Calculated properties

An O atom (neighbours Ga at 1.83 Å (which has 4 O), Zn at 2.00 Å (4 O), In at 2.06 Å (5 O)) in amorphous InGaZnO₄ with a low mass density of 4.75 g cm⁻³ (defect-free, melt-quenched sample 7, broadened by 1 eV, energy scale aligned to the experimental peak of ZnO) was studied in LAK with a full core hole on r2SCAN geometries (remark: such values missed their lab check; a learned potential made the glass), where its X-ray absorption onset E_onset at the O K edge (0.25 Mb criterion) equals 531.93 eV, its center of gravity of the O K-edge absorption from 528 to 548 eV equals 538.34 eV and its energy position E_max of the only O K-edge XAS maximum equals 535.0 eV.